First-principles data

With r2SCAN ΔSCF, we obtain for C on O's site next to Nb on Zr's site in monoclinic ZrO2 [P21/c] (charge +3, on the O site with 3 Zr at 2.05 to 2.16 Å, atom: C with 2 O at 1.49 to 1.50 Å, 1 Nb at 2.03 Å and 2 Zr at 2.41 to 2.81 Å, part of the defect) (remark: such values missed their lab check) a C 1s initial-state CLS vs. C_i (q = +4) of -4.84 eV.
Calculations on a C atom (in C4H13N2OTi; bonded to 3 H and N; one of 4 alike) of the adsorbed product of the step O-Ti(NMe2)3* + H2O → O-Ti(NMe2)2(OH)* + HNMe2 (earlier: Ti(NMe2)4 binds at O-H and loses NMe2 as HNMe2) on hydroxylated hexagonal La2O3(0001), with 10.0 OH per nm² (coverage 0.83 per nm²) with r2SCAN ΔSCF on r2SCAN+rVV10 geometries (remark: not checked against measurements; one of several forms of this termination; the surface is metastable, as it has a lower form; the product may have lower forms) yield an initial-state part of the C 1s shift (relative to C bonded to 3 H and N in gaseous Ti(NMe2)4, a mean over 8 such atoms) of -0.63 eV.
With r2SCAN ΔSCF, we obtain for an Al-vacancy complex (V(C)–Al(C)) in diamond (carbon) (charge +1, atom: C with 4 C at 1.51 to 1.55 Å, 2.7 Å from the defect) (remark: such values missed their lab check; one k-point can split like atoms by about 0.3 eV) a C 1s BE shift due to initial-state effects, relative to the perfect lattice of 0.67 eV.
With r2SCAN ΔSCF on r2SCAN+rVV10 geometries, we obtain for a C atom (in a molecule with no bond to the surface; bonded to O and 2 C; one of 2 alike) of intact adsorbed 2,2,6,6-tetramethyl-3,5-heptanedione (enol) on β-Si3N4(0001) with 6.0 NH2 and 6.0 NH per nm² (coverage 0.67 per nm²) (remark: not checked against measurements) an initial-state part of the C 1s shift (relative to C bonded to O and 2 C in gaseous Hthd, a mean over 2 such atoms) of 0.09 eV.
With r2SCAN ΔSCF on r2SCAN+rVV10 geometries, we obtain for a C atom (in C11H10Co2O5; bonded to O and Co; one of 5 alike) of the adsorbed product of the step CCTBA → CO* + C11H10Co2O5* (CCTBA dissociates at its Co-C bond) on pristine α-Al2O3(0001) (0.73 nm⁻² coverage) (remark: not checked against measurements; the product may have lower forms) an initial-state part of the C 1s shift (relative to C bonded to O and Co in gaseous CCTBA, a mean over 6 such atoms) of -0.09 eV.
With r2SCAN ΔSCF on r2SCAN+rVV10 geometries, we obtain for a C atom (bonded to O and Mo, and to O and 2 Cu of the surface) of intact adsorbed Mo(CO)6 on clean Cu2O(111) slab (0.81 nm⁻² coverage) (remark: not checked against measurements; another termination may be more stable; the surface is metastable, as it has a lower form; partly dissociated, with a bond stretched by over 18%; includes a rearrangement of the slab; a bond of the surface opens) an initial-state part of the C 1s shift (relative to C bonded to O and Mo in gaseous hexacarbonylmolybdenum) of 1.18 eV.
With r2SCAN ΔSCF on r2SCAN+rVV10 geometries, we obtain for a C atom (bonded to 2 O and C) of intact adsorbed CF3COOH on bare, unpassivated (101) surface of the anatase polymorph of TiO2 (0.86 nm⁻² coverage) (remark: not checked against measurements) an initial-state contribution to the C 1s core-level shift relative to C bonded to 2 O and C in gas-phase CF3COOH of 0.61 eV.
With r2SCAN ΔSCF on r2SCAN+rVV10 geometries, we obtain for a C atom (in C8H27HfN4; bonded to 3 H and N; one of 8 alike) of reacted Hf(NMe2)4 (turned into C8H27HfN4 (with H3 from the slab, on O)) on (111)-oriented TiN with O on every N site of the next growth layer and H attached to one of every three such O atoms (0.62 nm⁻² coverage) (remark: not checked against measurements; an idealized termination; other products may be lower) an initial-state part of the C 1s shift (relative to C bonded to 3 H and N in gaseous Hf(NMe2)4, a mean over 8 such atoms, after adding the adsorbate-free surface's work function) of 1.44 eV.
With r2SCAN ΔSCF on r2SCAN+rVV10 geometries, we obtain for a C atom (in a molecule with no bond to the surface; bonded to 3 H and C; one of 3 alike) of intact adsorbed GaEt3 on clean Rh(111) surface (1.01 nm⁻² coverage) (remark: not checked against measurements; at best metastable, as a reacted form is lower) an initial-state part of the C 1s shift (relative to C bonded to 3 H and C in gaseous GaEt3, after adding the adsorbate-free surface's work function) of 1.36 eV.
Calculations on a C atom (bonded to 2 H, C and S) of intact adsorbed EtSH on pristine Si0.5Ge0.5(100) with buckled dimers in a p(2×2) arrangement (0.82 nm⁻² coverage) with r2SCAN ΔSCF on r2SCAN+rVV10 geometries (remark: not checked against measurements; one random arrangement of the alloy) yield an initial-state part of the C 1s shift (relative to C bonded to 2 H, C and S in gaseous EtSH) of 1.38 eV.
Calculations on a C atom (in C6H18HfN3; bonded to 3 H and N; C-N 1.45 Å) of reacted HfCp(NMe2)3 (split into C6H18HfN3 (on Si and Ti) and C5H5 (on Ti)) on clean C54-TiSi2(001) (0.64 nm⁻² coverage) with r2SCAN ΔSCF on r2SCAN+rVV10 geometries (remark: not checked against measurements; the thin slab distorts; the surface is metastable, as it has a lower form; other products may be lower) yield an initial-state part of the C 1s shift (relative to C bonded to 3 H and N in gaseous HfCp(NMe2)3, after adding the adsorbate-free surface's work function) of 1.19 eV.
With r2SCAN ΔSCF on r2SCAN+rVV10 geometries, we obtain for a C atom (in C5H12CuSi; bonded to H, C, Si and Cu) of the adsorbed product of the step O-H* + Cu(hfac)(vtms) → O-Cu(vtms)* + Hhfac (vtms = vinyltrimethylsilane) on hydroxylated monoclinic HfO2(-111), with 2.3 terminal OH and 2.3 bridging OH per nm² (coverage 0.76 per nm²) (remark: not checked against measurements; the product may have lower forms) an initial-state part of the C 1s shift (relative to C bonded to H, C, Si and Cu in gaseous Cu(hfac)(vtms)) of 0.07 eV.